Q: What does LAK + Landauer transport give for the Σ13 (320)[001] symmetric tilt grain boundary in rock-salt TaC (remark: the same calculation in r2SCAN missed its lab check on pure metals' clean boundaries)?
A: The specific resistance is 1.36 fΩ m², the mean electron reflection probability is 59.3 % and the Landauer conductance per area is 0.4364 ×10¹⁵ S/m².

Task: estimate the rev-vdW-DF2 result for SiH₃SiH₂(ads) → SiH₃(ads) + SiH₂(ads) on mixed-terminated (Ni/Si) NiSi(111) (remark: this method missed its lab check; the saddle has no imaginary mode on a rigid slab; an earlier saddle may be higher).
Answer: activation barrier from the adsorbed reactant 0.11 eV

Task: estimate the PBE0-D3(BJ) result for the gas-phase reaction SiH3(OMe) → SiH3 + OMe.
Answer: Si-O distance to the leaving ligand in the reactant 1.642 Å, total Wiberg-Mayer bond order to the leaving ligand 0.79, relaxed force constant of the bond that breaks 468 N/m, Bader charge on the leaving ligand in the reactant -0.82 e and electronic dissociation energy to unrelaxed fragments 455 kJ/mol

Task: estimate the r2SCAN+rVV10 result for NEt3 adsorbed on amorphous Si3N4 with 4.3 NH2 and 4.3 NH per nm² (non-dissociative adsorption, θ = 0.86 nm⁻²) (remark: one small patch, and a learned potential made the glass; the surface is metastable, as it has a lower form).
Answer: net Bader charge on the adsorbate 0.02 e and vacuum level shift on adsorption -0.17 eV

Q: What does r2SCAN+rVV10 give for the reaction O-GaMe2* + NH2 → O-GaMe(CH2)* + NH3 (hydrogen abstraction by a radical; following O-H* + GaMe3 → O-GaMe2* + CH4; the grafted Ga is bonded to one O and one OH of the surface) on low-cristobalite SiO₂(101) carrying 4.9 single (Q³) SiOH groups per 100 Å² (slab area 1.63 nm² per cell) (remark: charges from the smooth valence density)?
A: The Bader charge of the reacting C atom at the transition state is -0.48 e, the Bader charge of the reacting H atom at the transition state is 0.26 e and the Bader charge of the reacting N atom at the transition state is -0.99 e.

Task: estimate the ωB97M-V//ωB97X-D3(BJ) result for the gas-phase dissociation Co(acac)3 → Co(acac)2 + acac (acac: acetylacetonato) (remark: not checked against measurements).
Answer: bond dissociation energy at 0 K 1.81 eV

Q: What does LDA give for a 5-layer stack of WS2 in AbA BcB AbA BcB CaC stacking (stacking sequence read from the bottom up, capital letters denote anions) (remark: not checked against measurements; the LDA lacks long-range dispersion)?
A: The interlayer binding energy (per interface) is 12.10 meV/Å².

Task: estimate the r2SCAN+rVV10 result for polar orthorhombic (Pca21) HfO2 with Al on 3.12% of the cation sites, Gd on 3.12% of the cation sites and compensating vacancies on 1.56% of the O sites (stress-free, one quasi-random Hf30AlGdO63 cell).
Answer: mean Bader charge of Al 2.58 e, mean Bader charge of Hf 2.73 e, mean Bader charge of Gd 2.21 e and mean Bader charge of O -1.38 e

Q: What does PBEsol on HSE06 geometries give for the H–O complex (Hᵢ–Oᵢ) in hexagonal lanthana in P-3m1, #164 (charge 0, spin 1/2, about Cs symmetry, nucleus: La with 8 O at 2.34 to 3.02 Å, 2.39 Å from the atom with the most spin) (remark: this charge is never the stable one; the isotropic part lacks core polarization)?
A: The isotropic ¹³⁹La hyperfine coupling a is -14.9 MHz and the axial ¹³⁹La hyperfine coupling b (A∥ = a + 2b) is -0.25 MHz.

Task: estimate the PBEsol ΔSCF on r2SCAN+rVV10 geometries result for an F atom (in F3Ge; bonded to Ge) of reacted GeF4 (split into F3Ge (on Cu) and F (on Cu)) on clean (111) surface of copper (1.14 nm⁻² coverage) (remark: not checked against measurements; other products may be lower).
Answer: core-level F 1s binding-energy shift (relative to F bonded to Ge in gaseous GeF4, after adding the adsorbate-free surface's work function) -4.67 eV

Task: estimate the LAK on r2SCAN geometries result for an O atom (bonded to 3 In and 2 Zn; to 2 In and 2 Zn without the defect; 2.74 Å from the defect) at an O vacancy holding one H (charge +1; as H on metal; the missing O was bonded to 1 In and 3 Zn; nearest metals Zn at 1.7 Å, In at 2.1 Å, Zn at 2.2 Å, Zn at 2.5 Å and Zn at 3.1 Å) in amorphous InZnO_x (In/Zn = 1/3) (remark: such values missed their lab check; a learned potential made the glass).
Answer: quadrupole coupling C_Q of ¹⁷O -2.46 MHz

Task: estimate the RPBE-D3//r2SCAN+rVV10 result for AlCl3 adsorbed on fluorinated rutile GeO2(110), with 5.6 terminal F and 5.6 bridging F per nm² (coverage 0.93 per nm², intact) (remark: not checked against measurements; the gap nearly closes, so it's sensitive to the cell and method; depends on the slab's thickness; at best metastable, as a reacted form is lower in r2SCAN+rVV10).
Answer: adsorption energy (against half a free Al2Cl6 molecule) -0.13 eV

Q: What does PBE0-D3(BJ) on r2SCAN+rVV10 geometries give for the reaction Al-O + H2O → Al-OH + H-O of one molecule with one Al-O bond in MgAl₂O₄ glass (single site chosen for a low-energy product: bond length 1.75 Å, Al under attack bound to 4 O, departing O bound to 2 Al and 1 Mg with angles of 96° and 132° to that bond) (remark: the same calculation in r2SCAN+rVV10 missed its lab check on reaction energies; a learned potential made the glass; other bonds change too; the search is unsure in glasses with a metal; the molecule falls apart with no barrier; the attacked bond doesn't fully break; includes a lasting rearrangement of the glass)?
A: The reaction energy (from the free gas and the empty glass, negative if favourable) is -1.25 eV.

Task: estimate the HSE06 result for YCd₃ in Fm-3m, #225 (crystal structure from r2SCAN).
Answer: mean Fermi velocity 10.1 ×10⁵ m/s

Q: What does r2SCAN+rVV10 on r2SCAN geometries give for an interstitial Ba impurity in carbon-doped silicon oxide (SiCOH) with 2 CH3 per 3 Si (mean of per-cell minimum-energy sites) (remark: not checked against measurements; the glass is a bond-switching model)?
A: The transition level above valence band (+2/0) is 4.04 eV.

Task: estimate the r2SCAN+rVV10 result for the reaction O-H* + Hf(NMe2)4 → O-Hf(NMe2)3* + HNMe2 (Hf(NMe2)4 = tetrakis(dimethylamido)hafnium) at a full inhibitor layer of acetylacetone (enol) (bound by Hacac + OH* → C5H7O2* + H2O; 3.1 per nm²) on a-Ta₂O₅ with a surface OH coverage of 4.7 per nm² (simulation cell cross-section 1.27 nm²) (remark: not checked against measurements; from a constrained structure, not a true saddle; one patch of a glass that a learned potential made; the slab has a lower form).
Answer: transition-state energy (relative to the separated reactants) -0.54 eV and activation barrier (from the adsorbed state) 0.31 eV

Q: What does r2SCAN give for an In atom (bonded to 6 O; 3.76 Å from the defect) at an O vacancy holding one H (charge +1; as H on metal; the missing O was bonded to 1 In and 2 Zn; nearest metals In at 1.8 Å, Zn at 2.1 Å, Zn at 2.7 Å, In at 3.6 Å and In at 3.6 Å) in amorphous InZnO_x (In/Zn = 5/1) (remark: such values missed their lab check, which had only other elements; a learned potential made the glass)?
A: The quadrupole coupling C_Q of ¹¹⁵In is -291 MHz and the field-gradient asymmetry η is 0.49.

Task: estimate the HSE06 on r2SCAN geometries result for an O atom (bonded to 2 In and 1 Ga; 3.82 Å from the defect) at an O vacancy (charge +2; the missing O was bonded to 2 In, 1 Ga and 1 Zn; nearest metals Zn at 2.5 Å, In at 2.8 Å, Ga at 2.8 Å, In at 3.3 Å and In at 3.5 Å) in a-InGaZnO (In:Ga:Zn = 3:2:1) (remark: such values missed their lab check; a learned potential made the glass; includes a lasting rearrangement of the glass).
Answer: quadrupole coupling C_Q of ¹⁷O 5.19 MHz

Task: estimate the scalar-relativistic r2SCAN result for an isolated pair of neutral Zr and Pb atoms (lowest electronic state found, spin-unrestricted).
Answer: expectation value of S² (0.35 Å apart) 0.19, expectation value of S² (0.4 Å apart) 6.01, expectation value of S² (0.45 Å apart) 12, expectation value of S² (0.5 Å apart) 2.71, expectation value of S² (0.6 Å apart) 2.01 and expectation value of S² (0.7 Å apart) 2.01

Task: estimate the transition-state theory on r2SCAN+rVV10 result for the reaction SiH2Cl2(g) → SiHCl2* + H* (dissociative adsorption) at the two atoms of one dimer (bare Ge and bare Ge) on clean Si₀.₇₅Ge₀.₂₅(001)-(2×1) with a_in-plane = a_Si (ε = −1.0%) (periodic surface cell, 2.36 nm²) (remark: this method missed its lab check on barriers; one random arrangement of the alloy).
Answer: log10 of the rate constant of crossing the barrier in s⁻¹ (from the adsorbed state, 800 °C) 9.4 and log10 of the rate constant of crossing the barrier in s⁻¹ (from the adsorbed state, 1000 °C) 9.8

Q: What does PBEsol give for BaGaGe in P6₃/mmc, #194 (crystal structure from r2SCAN)?
A: The ballistic conductance per area (across the (0001) plane) is 0.288 ×10¹⁵ S/m², the ballistic conductance per area (across the (10-10) plane) is 0.350 ×10¹⁵ S/m², the ballistic conductance per area (across the (11-20) plane) is 0.356 ×10¹⁵ S/m² and the ballistic conductance per area (across the (10-11) plane) is 0.349 ×10¹⁵ S/m².

Task: estimate the DD-r2SCAN result for Si on Ga's site next to a vacancy of In in InGaZnO4 in P2/m (with its cations ordered, in its lowest form at each charge) (remark: not checked against measurements).
Answer: relaxation volume (charge -1, Fermi level at the valence band top) -1.9 Å³ and relaxation volume (charge -1, Fermi level at the conduction band bottom) -5.6 Å³

Task: estimate the B2GP-PLYP-D3(BJ)//ωB97X-D3(BJ) result for the gas-phase electron-impact dissociative ionization e + WO₂Br → WO₂⁺ + Br + 2e (remark: not checked against measurements).
Answer: thermochemical threshold energy at 0 K 12.89 eV

Task: estimate the B2GP-PLYP-D3(BJ)//ωB97X-D3(BJ) result for the gas-phase ion-pair formation e⁻ + MoMeCl5 → MoMeCl4⁺ (rearranged) + Cl⁻ + e⁻ (remark: not checked against measurements).
Answer: thermochemical threshold energy at 0 K 6.23 eV